DFT results

We ran r2SCAN with a full core hole on an O atom (of a hydroxyl; neighbours Zn at 2.03 Å (which has 4 O), In at 2.15 Å (6 O), In at 2.29 Å (6 O); H at 1.011 Å; 1.01 Å from the defect) at interstitial H (charge +1; as a hydroxyl; nearest metals In at 2.6 Å, Zn at 2.7 Å, In at 2.7 Å, Ga at 2.7 Å and In at 3.0 Å) in amorphous mixed oxide of indium, gallium and zinc in the atomic proportions 2:1:2 (1 eV broadening, energy scale calibrated to ZnO's measured peak) (remark: not checked against measurements; a learned potential made the glass) and found that its cross section at the 1st of 2 maxima in the O K-edge NEXAFS spectrum is 0.90 Mb and its oxygen K-edge photoabsorption cross section at peak 2 of 2 is 1.71 Mb.
We ran HSE06 on N_O-N_O in m-zirconium dioxide (in its lowest form at each charge) (remark: the supercell may bias an open shell's anisotropy; not checked against measurements) and found that its ε(+4/+3) − E_VBM at ΔV/V = -1.5% (hydrostatic) is 1.480 eV, its ε(+4/+3) − E_VBM at ΔV/V = +1.5% (hydrostatic) is 1.641 eV, its (+4/+3) charge transition level above the VBM at -2% biaxial strain in the (001) plane is 1.494 eV, its (+4/+3) charge transition level above the VBM at +2% biaxial strain in the (001) plane is 1.713 eV, its CTL (+4/+3) referenced to the valence band edge at -1% strain, uniaxial loading along [100] is 1.576 eV and its CTL (+4/+3) referenced to the valence band edge at +1% strain, uniaxial loading along [100] is 1.533 eV.
We ran r2SCAN+rVV10//rev-vdW-DF2 on the reaction Pt(CH3)3(Cp)* → Pt(CH2)(CH3)2(Cp)* + H* on Si-terminated PtSi(011) (axes b < a < c) precovered with 5.7 Cl per nm² (1.58 nm² cell) (remark: the same calculation in rev-vdW-DF2 missed its lab check on clean surfaces' barriers; the surface itself rearranges; the layer rearranges into a higher form than its reference, and a lower one may exist) and found that its activation energy (Ea) relative to the adsorbed reactant state is 2.89 eV and its energy of the activated complex relative to the reactant in the gas phase is 2.41 eV.
When Pt on Zn's site in zinc-blende ZnSe in F-43m is calculated with DD-RSH-CAM (remark: spin-orbit coupling matters here, and is left out; less sure for a partly filled d or f shell), the (+1/0) donor level above the valence band is 0.75 eV, the (+1/0) donor level below the conduction band is 2.33 eV, the (0/−1) acceptor level above the valence band is 1.95 eV, the (0/−1) acceptor level below the conduction band is 1.13 eV, the (−1/−2) double acceptor level above the valence band is 2.74 eV and the (−1/−2) double acceptor level below the conduction band is 0.34 eV.
When an interstitial W atom in a-SiC:H with 42% H (Fermi level at mid-gap) is calculated with r2SCAN (remark: not checked against measurements; the glass is a bond-switching model; no lower charge was tried), the minimum-energy charge state q is 0.00 e.
We ran r2SCAN on v_Al in B3 aluminum arsenide (net spin 1 μB at charge -2 and 0 μB at charge -3) (remark: such energies were too low in their lab check) and found that its vertical optical emission energy, conduction band to defect, charge -2 before capture is 0.33 eV and its vertical photoionization energy for hole emission from charge state -2 is 1.48 eV.
We ran r2SCAN ΔSCF on r2SCAN+rVV10 geometries on an F atom (in C4F5; bonded to C; F-C 1.39 Å; one of 3 alike) of reacted hexafluorobutadiene (split into F (on Ru) and C4F5 (on O and Ru)) on Ru(0001) with one hcp-bound O atom per four top-layer Ru atoms (2×2 periodicity) (coverage 0.99 per nm²) (remark: not checked against measurements; other products may be lower) and found that its core-level F 1s binding-energy shift (relative to F bonded to C in gaseous C4F6, a weighted mean over 6 such atoms, after adding the adsorbate-free surface's work function) is -3.60 eV, its initial-state part of the F 1s shift (relative to F bonded to C in gaseous C4F6, a weighted mean over 6 such atoms, after adding the adsorbate-free surface's work function) is -0.81 eV and its final-state (screening) part of the F 1s shift (relative to F bonded to C in gaseous C4F6, a weighted mean over 6 such atoms, after adding the adsorbate-free surface's work function) is -2.79 eV.
We ran ωB97M-V/C-PCM//B3LYP-D4 on the aqueous cleavage of the Si-C bond of Si(OH)2-CH2 in the ring Si(OH)2CH2(SiH2CH2) (a cluster model of SiC or SiCO) by F⁻ (3 further explicit waters, etchant at 1 mol/L, associative path) (remark: this method missed its lab check) and found that its Gibbs free energy of the reactant complex relative to the separated reactants at 25 °C is 14.1 kJ/mol, its G(TS1) − G(separated reactants) for Si–F formation at 25 °C is 44.4 kJ/mol, its G_rel of the intermediate (adduct, 25 °C, separated reactants as reference) is 36.3 kJ/mol, its Gibbs energy at 25 °C of the second transition state, where the Si–C bond is cleaved and hydrogen is transferred, referenced to infinitely separated reactants is 64.1 kJ/mol and its ΔGPC relative to isolated reactants (T = 25 °C) is -134.1 kJ/mol.
When the recoil ejection of H from the surface of HF-modified Ge(100) (4.7 HF nm⁻² added to the bare p(2×2) buckled-dimer surface) (kick along the outward normal to the H atom, which has 1 H-Ge bond to the surface and lies 0.16 Å below the highest atom, 1.28 nm² cell at 0 K) is calculated with r2SCAN molecular dynamics (remark: this method missed its lab check on differences between elements' cohesive energies; from the kinematics of one elastic head-on hit from behind, so not a sputtering threshold), the minimum incident He ion energy to reach the recoil threshold is 5.13 eV, the minimum incident Ne ion energy to reach the recoil threshold is 18.2 eV, the minimum incident Ar ion energy to reach the recoil threshold is 34.4 eV, the minimum incident Kr ion energy to reach the recoil threshold is 70.2 eV, the minimum incident Xe ion energy to reach the recoil threshold is 109 eV and the minimum incident electron energy to transfer the threshold recoil energy is 1.51 keV.
When WOF4 adsorbed on the I-precovered (5.6 nm⁻²), Si-terminated (112) surface of tetragonal WSi2 (1.24 nm² cell) is calculated with RPBE//rev-vdW-DF2 (remark: the same calculation in rev-vdW-DF2 missed its lab check on clean surfaces; the surface itself rearranges; the layer has a lower arrangement that the search missed; may include a further rebuilding of the surface), the adsorption energy E_ads (negative = bound) is 0.26 eV.
When interstitial C in RhSi in Pnma (most stable site, C next to 3 Si and 2 Rh, host Si displaced off the lattice sites) is calculated with r2SCAN, the partial charge on carbon from Bader analysis is -2.01 e and the QTAIM atomic basin volume of C is 11.3 Å³.
When an O atom (neighbours In at 2.07 Å (which has 6 O), In at 2.14 Å (6 O), In at 2.15 Å (5 O), In at 2.61 Å (7 O); 2.58 Å from the defect) at interstitial H (charge -1; as H on metal; nearest metals In at 1.9 Å, In at 1.9 Å, In at 2.4 Å, In at 3.1 Å and In at 3.2 Å) in indium gallium oxide (amorphous, 3 In per 1 Ga) is calculated with HSE06 ΔSCF on r2SCAN geometries (remark: not checked against measurements; a learned potential made the glass; usually not the lowest form at this charge; without the cell's charged background, about 0.2 eV higher per unit of positive charge), the ΔBE(O 1s) relative to the O mean in the defect-free film is -0.70 eV.
We ran BEEF-vdW on rev-vdW-DF2 geometries on an ordered monolayer of the carboxylic acid C7H5F9O2 (R-COOH → RCOO* + H*, R = 1H,1H,2H,2H-perfluorohexyl, H* on a surface anion) on adsorbate-free wurtzite-structure ZnO(10-10) (2.39 molecules per nm², 2 per cell) (remark: this kind of calculation missed its lab check; such changes were mostly too negative) and found that its ΔWF upon coating (vacuum-level offset, band bending not included) is 0.41 eV.
When V_Ge near the GeO2/Ge(001) interface (3.5 Å into the Ge from interface 1, at a site bonded to 4 Ge) is calculated with TASK (remark: one site in one model; not converged with the cell's size; the same calculation in HSE06 missed its lab check), the effective Hubbard correlation energy U of the defect at charge -3 is 0.29 eV.
We ran HSE06 on C on O's site next to interstitial K in α-quartz SiO2 in P3221 (charge 0, spin 1/2, about C1 symmetry) and found that its total carbon spin population is 0.82 electrons, its total potassium spin population is 0.00 electrons, its total oxygen spin population is 0.13 electrons and its total silicon spin population is 0.05 electrons.
We ran r2SCAN with HSE06 band edges on Ir_Pb in Pb2ZrTiO6 (PZT 50/50) in R3m (on the 3a site with 9 O neighbours at a mean 2.77 Å, with the pure elements as reservoirs) (remark: a lower state may be missing; not checked against measurements) and found that its formation energy for EF in the middle of the band gap is 3.48 eV and its most stable charge state with the Fermi level at midgap is -1 e.
When Co_i in stibnite antimony sulfide in Pnma is calculated with r2SCAN+rVV10 (remark: a lower state may be missing), the unpaired-spin count for q = +2 is 3, the unpaired-spin count for q = +1 is 2, the unpaired-spin count for q = -3 is 0.0, the unpaired-spin count for q = -5 is 0.0, the m_loc(Co), q = +2, PAW-sphere projection is 2.32 Bohr magnetons and the m_loc(Co), q = +1, PAW-sphere projection is 1.73 Bohr magnetons.
We ran ωB97M-V//r2SCAN+rVV10 on the reaction B(C2H5)3(g) + NH2* → NH(B(C2H5)2)* + C2H6(g) (exchange with a surface group; the two bonds swap partners) at a surface Ga atom on otherwise H-covered GaN(0001) (H on three top atoms in four, a neighbouring Ga bears H, 1.05 nm² cell) (remark: not checked against measurements; the surface rearranged as it relaxed) and found that its precursor-state adsorption energy before reaction (negative = bound) is -1.18 eV, its reaction energy from separated reactants to separated products is -1.06 eV, its energy of reaction from isolated reactants to adsorbed products, before any product desorbs is -1.68 eV and its desorption energy E_des (gaseous product) is 0.62 eV.
We ran r2SCAN on HSE06 geometries on Sc_Hf-Ta_Hf in monoclinic hafnia in P21/c (charge -1, spin 1/2, about C1 symmetry, nucleus: Hf with 7 O at 2.04 to 2.24 Å, 3.42 Å from the atom with the most spin) and found that its Voronoi atomic spin population ρ is 0.011 electrons.
When the aqueous oxidation of the Si-Si bond of SiF3-SiH2BH3⁻ (a cluster model of boron-doped silicon) by HO2⁻ (3 further explicit waters, etchant at 1 mol/L, multistep oxidation) is calculated with ωB97M-V/SMD//B3LYP-D4 (remark: this method missed its lab check; continuum solvation is poor at so high a charge), the in vacuo electronic energy contribution to the free energy of activation at 25 °C is 70.1 kJ/mol, the continuum solvation contribution to ΔG‡ at 25 °C is -19.2 kJ/mol, the ΔZPVE term in ΔG‡ (25 °C) is -7.5 kJ/mol, the ΔH‡_thermal (25 °C, excl. ZPE) is 1.4 kJ/mol and the −TΔ‡S (25 °C) is -4.2 kJ/mol.
When gaseous BMe3(NHMe2)⁺ (doublet, cation of: (dimethylamine)trimethylboron) is calculated with ωB97X-D3(BJ), the length of the shortest bond between central B and ligand C is 1.572 Å, the maximum centre-to-ligand B–C distance is 2.128 Å, the R_B–N is 1.598 Å, the smallest C–B–C bond angle is 97 °, the maximum bond angle θ(C-B-C) is 124 ° and the minimum bond angle θ(C–B–N) is 101 °.
When Mg/Hf co-substituted wurtzite-type AlN with cation fractions x_Mg = 25% and x_Hf = 25% and the dopants segregated into completely filled [0001] columns (stress-free, Al24Mg12Hf12N48 cell, single domain) is calculated with PBEsol (remark: not checked against measurements), the stiffness matrix element C11 is 275 GPa, the stiffness matrix element C12 is 144 GPa, the stiffness matrix element C13 is 120 GPa, the stiffness matrix element C33 is 177 GPa and the stiffness matrix element C44 is 100 GPa.
We ran HSE06 on r2SCAN geometries on heavily germanium-doped AlAs (F-43m, 1.4×10²¹ dopant atoms/cm³ on 6.25% of the arsenic sites) (periodic array of neutral dopants, at the undoped r2SCAN lattice, no spin-orbit coupling) (remark: this method missed its lab check) and found that its calculated Eg(doped) − Eg(undoped), taken between host-like band edges is -0.230 eV.
We ran rev-vdW-DF2 on an ordered monolayer of the phosphonic acid C6H7O3P (R-PO(OH)2 → RPO3H* + ½ H2, R = phenyl) on bare ZrN(100) surface (3.82 molecules per nm², 2 per cell) and found that its mean number of surface anchoring bonds is 2 per molecule and its average adsorbate–substrate bond length d(O–Zr) is 2.21 Å.
When cleavage through a sheet of Sn on Cu sites in the (111) plane of Cu in Fm-3m (6.03 Sn per nm² or 1 per 3 primitive cells of the plane, neutral cell, cut between atomic planes 2.06 Å apart) is calculated with PBEsol on rescaled r2SCAN geometries (remark: not checked against measurements), the relaxed cleavage energy (sum over both faces) is 1.908 J m-2.
We ran r2SCAN molecular dynamics on one impact of a neutral 15 eV Ar atom on reconstructed amorphous Al2O3 with F (incident along the normal, on a line that passes 1.32 Å from F 0.7 Å above the top and 1.45 Å from Al 0.5 Å below the top, slab at 0 K, depths below the host's highest atom, negative above it) (remark: one trajectory, not a mean; a learned potential made the glass) and found that its depth of the incident particle at 1.3 fs is -3.66 Å, its depth of the incident particle at 8.9 fs is -3.01 Å, its depth of the incident particle at 16.7 fs is -2.36 Å, its depth of the incident particle at 24.9 fs is -1.72 Å, its depth of the incident particle at 34.3 fs is -1.11 Å and its depth of the incident particle at 44.7 fs is -0.55 Å.
When Ar at the Σ9 (114)[1-10] symmetric tilt grain boundary in bcc Mo (one solute atom per 0.84 nm²) is calculated with PBEsol (remark: only its sign in r2SCAN was checked against measurements), the Rice-Wang strengthening energy per solute atom (positive = strengthening, negative = embrittling), solute in its most stable site on either fracture surface is -5.70 eV.
When the oxygen-vacancy–hydrogen complex near the interface of o-Hf0.5Zr0.5O2(100) grown on a-SiO2 (1.8 Å into the orthorhombic Hf0.5Zr0.5O2 from interface 2) is calculated with HSE06 (remark: one site in one model; not checked against measurements), the binding energy (positive if bound) relative to interstitial H 6.2 Å into the orthorhombic Hf0.5Zr0.5O2 (Fermi level at the CBM of orthorhombic Hf0.5Zr0.5O2) is -0.49 eV.
We ran rev-vdW-DF2 on SiH3SiHSiH3 on Si-terminated NiSi2(111) with 7.8 preadsorbed CO per nm² (1.15 nm² cell) (remark: the surface itself rearranges; an adsorbed state may be short-lived; the layer has a lower arrangement that the search missed; the layer is metastable) and found that its net adsorbate charge (Bader partitioning of the electron density) is 0.17 e, its Δφ on adsorption is -0.11 eV and its top harmonic vibrational frequency of the adsorbed species is 2187 cm⁻¹.
We ran r2SCAN on an In atom (bonded to 5 O; to 6 O without the defect; 3.79 Å from the defect) at an O vacancy (charge +2; the missing O was bonded to 1 In and 2 Zn; nearest metals Zn at 2.1 Å, Zn at 2.1 Å, In at 2.5 Å, In at 3.4 Å and Zn at 3.5 Å) in indium zinc oxide (amorphous, 1 In per 1 Zn) (remark: such values missed their lab check, which had only other elements; a learned potential made the glass) and found that its ¹¹⁵In quadrupolar coupling constant C_Q is 180 MHz and its EFG tensor asymmetry is 0.78.
When the recoil ejection of Cl from the surface of rearranged form of bare β-Ga2O3(010), then modified (O replaced by 2 Cl: 0.7 per nm²) (kick along the outward normal to the Cl atom, which has 2 Cl-Ga bonds to the surface and is outermost, 1.37 nm² cell at 0 K, one trajectory after a recoil of 5.854 eV) is calculated with r2SCAN molecular dynamics, the out-of-plane kinetic energy of the chlorine atom at 9.45 fs is 5.14 eV, the out-of-plane kinetic energy of the chlorine atom at 20.18 fs is 3.98 eV, the out-of-plane kinetic energy of the chlorine atom at 32.43 fs is 2.97 eV, the out-of-plane kinetic energy of the chlorine atom at 44.01 fs is 2.31 eV, the out-of-plane kinetic energy of the chlorine atom at 59.67 fs is 1.71 eV and the out-of-plane kinetic energy of the chlorine atom at 77.21 fs is 1.31 eV.
We ran B3LYP-D4/C-PCM on the third transition state in the aqueous cleavage of the Si-N bond of SiF2-NH in the ring SiF2NH(SiH2NH)3 (a cluster model of silicon nitride) by F⁻ (3 further explicit waters, etchant at 1 mol/L, associative path; at this point: Si-F forms) and found that its Si–N distance to the leaving group is 1.937 Å, its imaginary frequency magnitude is 135 cm⁻¹, its Si-F distance (forming bond) is 2.433 Å and its angle between the forming bond and the leaving-group bond is 75 °.